Computed values

Within rVV10, a free-standing 2D crystal of RhTeBr [P2_1/m] (4 layers) (remark: doubtful: the gap is so narrow that the bands may be inverted) is found to have a directionally averaged hole effective mass (harmonic mean) of 0.276 m_0.

YLiPo2 [R-3m] was studied in rev-vdW-DF2, where its directionally averaged hole effective mass (harmonic mean) equals 0.268 m_0.

Within r²SCAN, CdPbSe2 [P6_3mc] is found to have a directionally averaged hole effective mass (harmonic mean) of 1.266 m_0.

Within r²SCAN, BaAs2P [C2/m] is found to have a directionally averaged hole effective mass (harmonic mean) of 0.578 m_0.

Within GGA-PBEsol, silver metaborate (AgBO2) [C2/c] is found to have a directionally averaged hole effective mass (harmonic mean) of 1.795 m_0, a shear modulus (VRH average) of 26.13 GPa, an E_VRH of 70.90 GPa, a Voigt-Reuss-Hill Poisson ratio ν_VRH of 0.356 and a longitudinal sound velocity v_l (polycrystalline) of 4.755 km/s.

Within AK13, Li2RbKTe2 [P4mm] (remark: doubtful) is found to have a directionally averaged hole effective mass (harmonic mean) of 1.276 m_0.

Within vdW-DF-cx, SnAlBaH [P3m1] is found to have a directionally averaged hole effective mass (harmonic mean) of 0.211 m_0.

Within GGA-PBEsol, In2ZnSeS3 [Cm] is found to have a directionally averaged hole effective mass (harmonic mean) of 0.369 m_0, a shear modulus (VRH average) of 21.95 GPa, an E_VRH of 56.08 GPa, a maximum zone-centre phonon frequency ω_max of the modelled cell of 315.5 cm-1, a formation energy referenced to the P-42m phases of ZnIn2Se4 and ZnIn2S4 of 1.947 meV per atom and a Voigt-Reuss-Hill Poisson ratio ν_VRH of 0.277.

hafnium titanate (HfTiO4) [P2/c] was studied in r²SCAN (remark: doubtful: the cells may differ in a second way, such as a distortion that only some of them made, so their differences needn't come from the stated change), where its directionally averaged hole effective mass (harmonic mean) equals 2.128 m_0.

Within LDA, Bi2MgSr2 [Cmc2_1] is found to have a directionally averaged hole effective mass (harmonic mean) of 0.350 m_0.

carbon dioxide (CO2) [C2] was studied in WC (remark: doubtful), where its directionally averaged hole effective mass (harmonic mean) equals 3.506 m_0.

Within MVS, Al5Sc3Y16O36 [P1] (remark: doubtful) is found to have a directionally averaged hole effective mass (harmonic mean) of 5.491 m_0.

Ca4PBr5 [C2/m] was studied in r²SCAN (remark: doubtful), where its directionally averaged hole effective mass (harmonic mean) equals 0.905 m_0.

CdMg5SSe5 [P31m] was studied in PBEsol+D3(BJ), where its directionally averaged hole effective mass (harmonic mean) equals 0.505 m_0 and its formation energy referenced to the P31m phases of Cd6SSe5 and Mg6SSe5 equals 2.430 meV per atom.

Al2MnWO8 [Cmmm] was studied in GGA-PBEsol, where its directionally averaged hole effective mass (harmonic mean) equals 1.793 m_0, its shear modulus (VRH average) equals 121.7 GPa, its E_VRH equals 307.4 GPa, its maximum local spin moment equals 2.450 μB, its Voigt-Reuss-Hill Poisson ratio ν_VRH equals 0.263 and its longitudinal sound velocity v_l (polycrystalline) equals 7.898 km/s.

Within GGA-PBEsol, Zr5HfPb2O14 [Pm] is found to have a directionally averaged hole effective mass (harmonic mean) of 2.260 m_0 and a formation energy referenced to the P21/m phases of PbZr3O7 and PbHf3O7 of 0.758 meV per atom.